Computed values

We ran r2SCAN+rVV10 on InKP2S6 [R3] and found that its energy of formation is -0.67 eV per atom.